Computed values

GGA-PBE predicts that CdO₆Zn₅ (Cm) (ε = +2% along [100], all other strain components zero) has an average electron effective mass of 0.09 mₑ.
GGA-PBEsol gives Br₄Li₂Pd (P4/mmm) an average electron effective mass of 0.55 mₑ.
r²SCAN predicts that ordered Ge₀.₅Si₀.₅O₂ (P2/c) ((001) in-plane biaxial strain of +2%, no out-of-plane cell relaxation) has an average electron effective mass of 0.30 mₑ.
GGA-PBE gives ordered Ba₀.₅Sr₀.₅F₂ (Fd3̄m) an average electron effective mass of 0.50 mₑ.
GLLB-SC predicts that BaSeTe (Fmmm) has an average electron effective mass of 0.41 mₑ.
AM05 gives ordered NaTa₀.₅Nb₀.₅O₃ (R3) ((0001) in-plane biaxial strain of +2%, no out-of-plane cell relaxation) an average electron effective mass of 0.74 mₑ.
MS2 predicts that CdSSe₄ (Pmn2₁) (remark: doubtful) has an average electron effective mass of 0.48 mₑ.
GGA-PBEsol predicts that ordered In₁.₅Al₀.₅BN₃ (Cm) has an average electron effective mass of 0.21 mₑ.